First-principles data

Crystal & Symmetry & Case & Method & Remark & Result \\
\hline
Sc5GeTe4 & I4/m, no. 87 & - & PET-MAD-S 1.6 (machine-learned potential) & - & formation enthalpy -1.30 eV atom⁻¹ \\
scheelite-type BaWO4 & I41/a & -2.25% biaxial strain in the (001) plane & r²SCAN & - & theoretical smallest direct gap 5.247 eV \\
MnRhCoSi & F-43m, no. 216 & - & GGA-PBEsol & - & Poisson's ratio (Voigt–Reuss–Hill average) 0.330; speed of sound (longitudinal, polycrystalline) 6.484 km/s; isotropic aggregate V_S 3.268 km/s; Debye temperature Θ_D from the average sound velocity 477.3 K \\
LaYScAlO6 & R3 & -1.5% uniaxial strain along [11-20] & r²SCAN & doubtful & directional harmonic mean hole mass ⟨1/m_h*⟩⁻¹ 1.837 m0 \\